Simulation summary

Q: What does r2SCAN meta-GGA give for Ba3Ru2O7 in I4/mmm?
A: The site-averaged Ru spin moment (incl. induced contributions) is 2.07 Bohr magnetons.

Q: What does HSE06 hybrid DFT give for KSrMnO4 in P212121?
A: The maximum absolute site-projected moment within Mn spheres is 1.55 Bohr magnetons.